Formula  Method  Result
Sr on InGaP2(001)  r²SCAN  specific interfacial energy -2.75 J m-2
CdZnTe₂(110) with a HfSi₂ overlayer  r²SCAN  specific interfacial energy 0.749 J m-2
Ga₂AsP(110) with a C₄₉-TiSi₂ overlayer  r²SCAN  specific interfacial energy 0.912 J m-2
Ga on GaSb(110)  r²SCAN  specific interfacial energy 0.570 J m-2
ZnSe(110) with an In overlayer  r²SCAN  specific interfacial energy -0.0869 J m-2
Cd₂SeTe(110) with a Ni₂Si overlayer  r²SCAN  specific interfacial energy 1.44 J m-2
AlSb(110) with a Tl overlayer  r²SCAN  specific interfacial energy 0.580 J m-2
Ga₂AsP(110) with a TiSi overlayer  r²SCAN  specific interfacial energy 1.30 J m-2
Pt on CdS(10-10)  r²SCAN  specific interfacial energy 0.748 J m-2
Si(111) with a BaSi overlayer  r²SCAN  specific interfacial energy 0.516 J m-2
ZrSi on Cd2SeTe(001)  r²SCAN  specific interfacial energy 0.164 J m-2
InP(001) with an YSi overlayer  r²SCAN  specific interfacial energy -0.340 J m-2
InP(110) with a GdSi overlayer  r²SCAN  specific interfacial energy -0.410 J m-2
CdZnTe₂(110) with an Y overlayer  r²SCAN  specific interfacial energy -1.81 J m-2
CdS(101̄0) with a Hf₃Si₂ overlayer  r²SCAN  specific interfacial energy -0.0819 J m-2
InAlP₂(001) with a Ni₂Si overlayer  r²SCAN  specific interfacial energy 1.33 J m-2
Ag/Ni interface  r²SCAN  γ_int 0.828 J m-2; ideal work of adhesion 2.21 J m-2
CoSi2 on CdZnTe2(110)  r²SCAN  specific interfacial energy 1.55 J m-2
V5Si3 on Ge(001)  r²SCAN  specific interfacial energy 1.53 J m-2
CdS(0001) with a TiSi₂ overlayer  r²SCAN  specific interfacial energy 0.724 J m-2
Si(110) with a PdCoO₂ overlayer  r²SCAN  specific interfacial energy -5.24 J m-2
Cd₂SeTe(110) with a V₃Si overlayer  r²SCAN  specific interfacial energy 0.964 J m-2
Bi on GaSb(001)  r²SCAN  specific interfacial energy 0.484 J m-2
HfSi2 on Ga2AsP(001)  r²SCAN  specific interfacial energy -0.253 J m-2